1. GaAs, Ta in an interstitial position, charge-state-specific ground-state geometry: HSE06 (remark: a charge isn't stable at this strain) change in defect formation energy at +1.5% volumetric strain under hydrostatic deformation, charge state 0 -80 meV, strain-induced change in formation energy of the defect in charge state 0, most favourable orientation, (001) biaxial strain of +2% -134 meV, E$_{form}$(ε = +1%) − E$_{form}$(ε = 0), uniaxial σ ∥ [110], q = 0, lowest-energy orientation -54 meV